DFT results

1. Pd8Zn2Sb [C2/m]: PBEsol (remark: without LO-TO splitting) highest-frequency Γ mode without LO–TO splitting 225 cm-1